DFT results

hydroxylated monoclinic HfO2(001), with 7.6 bridging OH per nm², then modified (OH replaced by F: 0.9 per nm²), recoil ejection of Hf from the surface, Hf launched straight out along the surface normal, 5×Hf-O + 1×Hf-F bonds, 1.75 Å under the highest atom, A = 1.06 nm², T = 0 K / r2SCAN+rVV10 on r2SCAN geometries (remark: not checked against measurements) / energy required to fully detach neutral Hf without re-optimisation of any atomic positions 25.38 eV
monolayer of MoS2, then modified (S replaced by 2 O: 2.9 per nm²), recoil ejection of SO from the surface, SO launched as a whole along the outward normal, its S having 2 bonds to surface O and lying 0.87 Å below the outermost atom, 1.40 nm² surface cell, T = 0 K / HSE06 on r2SCAN geometries (remark: not checked against measurements) / energy required to fully detach neutral SO without re-optimisation of either fragment 4.20 eV
Ge(100)-(2×1), with one Cl on each dimer atom, recoil ejection of Cl from the surface, kick 25° from the outward normal at a random open azimuth to the Cl atom, which has 1 Cl-Ge bond to the surface and is outermost, 1.28 nm² cell at 0 K / DFT (r2SCAN) (remark: this method missed its lab check on differences between elements' cohesive energies) / energy required to fully detach neutral Cl without re-optimisation of any atomic positions 3.52 eV
bare alpha-Al2O3(1-102), recoil ejection of O from the surface, outward normal impulse on the oxygen atom, bound to the surface via 4 aluminum neighbors and recessed 0.92 Å from the highest atom, 1.22 nm² simulation cell at 0 K / r2SCAN+rVV10 on r2SCAN geometries (remark: not checked against measurements) / energy required to fully detach neutral O without re-optimisation of any atomic positions 10.18 eV